DFT results

Task: estimate the r²SCAN result for CaLa3Cu4 (P4/mmm).
Answer: ε_2^inter(3 eV) 8.6 and ε_2^inter(5 eV) 7.7